[a learned potential, on slabs that it relaxed and DFT didn't] Ho6MnBi2 [P-62m], face: (0 0 1): area-weighted surface energy of the Wulff shape (MLIP-relaxed slabs, no DFT relaxation) = 1.08 J/m², area fraction of the dominant facet family in the Wulff shape (MLIP-relaxed slabs, no DFT relaxation) = 40 %, flatness of the Wulff construction from slabs optimized with a machine-learned interatomic potential and not with DFT = 1, equilibrium morphology elongation (slabs optimised with an ML potential, not with DFT) = 1.15, sphericity Ψ of the Wulff construction from slabs optimized with a machine-learned interatomic potential and not with DFT = 0.96, area fraction of {001} facets in the Wulff shape (MLIP-relaxed slabs, no DFT relaxation) = 6 %
[r2SCAN+D4] Hg3Bi2Sb2 [R3m]: atomic volume = 30.4 Å3/atom
[r2SCAN+rVV10] cubic Ac₃TlO [Pm3̄m]: heat of formation = -1.38 eV per atom
[DFT-r2SCAN] orthorhombic Hf₂Sn [Pnma], (010) face: electron work function = 4.16 eV